{"compound": "YAlO2S", "space_group": "P4mm, tetragonal", "system": "-3.6% (001) biaxial strain, out-of-plane dimension fixed", "method": "DFT-PBEsol", "strong-absorption onset (α = 10 μm⁻¹) [eV]": 4.305, "589 nm reflectivity [%]": 16.21, "refractive index at 589 nm": 2.348, "589 nm extinction coefficient": 0.000, "refractive index at 193 nm": 2.538, "193 nm extinction coefficient": 1.138}
{"compound": "Sr4Al2Ge2AsP", "space_group": "Pm", "method": "DFT-HSE06", "strong-absorption onset (α = 10 μm⁻¹) [eV]": 1.357, "589 nm reflectivity [%]": 35.45, "refractive index at 589 nm": 3.546, "refractive index at 193 nm": 1.313, "193 nm extinction coefficient": 1.820}
{"compound": "AuS2TaO7", "space_group": "Cmcm", "system": "on the lattice of AgS2TaO7", "method": "rev-vdW-DF2", "strong-absorption onset (α = 10 μm⁻¹) [eV]": 3.416, "589 nm reflectivity [%]": 16.31, "refractive index at 589 nm": 2.354, "589 nm extinction coefficient": 0.039, "refractive index at 193 nm": 1.745, "193 nm extinction coefficient": 1.060}
{"compound": "In3Al5PAs7", "space_group": "Pm", "method": "rSCAN", "strong-absorption onset (α = 10 μm⁻¹) [eV]": 2.583, "589 nm reflectivity [%]": 31.67, "refractive index at 589 nm": 3.565, "589 nm extinction coefficient": 0.168, "refractive index at 193 nm": 1.381, "193 nm extinction coefficient": 2.585}
{"compound": "KNbO3", "space_group": "Pm-3m", "system": "+1% uniaxial strain along [001]", "measured": "unstrained KNbO3 (Amm2): refractive index 2.33 (at 633 nm)", "method": "DD-PBE0", "strong-absorption onset (α = 10 μm⁻¹) [eV]": 3.547, "589 nm reflectivity [%]": 16.92, "refractive index at 589 nm": 2.397, "589 nm extinction coefficient": 0.000, "refractive index at 193 nm": 1.531, "193 nm extinction coefficient": 2.019}
{"compound": "Ca5Bi2O2 (calcium bismuth oxide)", "space_group": "P4/mmm, tetragonal", "method": "RS-DDH", "strong-absorption onset (α = 10 μm⁻¹) [eV]": 1.975, "589 nm reflectivity [%]": 29.09, "refractive index at 589 nm": 3.223, "589 nm extinction coefficient": 0.589, "refractive index at 193 nm": 1.275, "193 nm extinction coefficient": 1.580}
{"compound": "ordered Ba0.5Sr0.5O2", "space_group": "C2/m, monoclinic", "system": "pressure: 16 GPa", "method": "DFT-HSE06", "strong-absorption onset (α = 10 μm⁻¹) [eV]": 8.093, "589 nm reflectivity [%]": 9.799, "refractive index at 589 nm": 1.911, "589 nm extinction coefficient": 0.000, "refractive index at 193 nm": 2.114, "193 nm extinction coefficient": 0.054}
{"compound": "Ni2In-type strontium fluoride", "system": "pressure: 12 GPa", "measured": "SrF2 (Fm-3m) at ambient pressure: refractive index 1.442 (at 589 nm, 298 K)", "method": "B3LYP", "strong-absorption onset (α = 10 μm⁻¹) [eV]": 10.52, "589 nm reflectivity [%]": 4.519, "refractive index at 589 nm": 1.540, "589 nm extinction coefficient": 0.000, "refractive index at 193 nm": 1.609, "193 nm extinction coefficient": 0.000}